Simulation summary

Calculations on Fe2RuIrSr2Si4 in C222 with r2SCAN yield a magnetic moment of 0.29 μB/atom. With PBEsol, we obtain for GaMn2Si in P4/mmm a magnetic moment of 0.98 μB/atom. Calculations on Ba2Cu2CoO2Se2 in I4/mmm with SCAN+rVV10 yield a magnetic moment of 0.30 μB/atom. With WC, we obtain for WMnBaO6 in P312 (-2% uniaxial strain along [11-20]) a magnetic moment of 0.33 μB/atom. Calculations on Ru2BaKO6 in Pmmm with r2SCAN yield a magnetic moment of 0.49 μB/atom. Measurements on unstrained FeSi (phase not stated) find a saturation moment per atom of 0.1 μB (5 K, disordered alloy, per Fe atom, magnetisation measurements). Calculations on FeSi in P6/mmm (on the lattice of FeGe) with r2SCAN+SOC yield a magnetic moment of 1.06 μB/atom. With HSE06, we obtain for SnMnCu2OSe3 in Cm a magnetic moment of 0.62 μB/atom. Calculations on NiPb2F6 in P-3 (on the lattice of Sn2NiF6) with rVV10+SOC yield a magnetic moment of 0.22 μB/atom.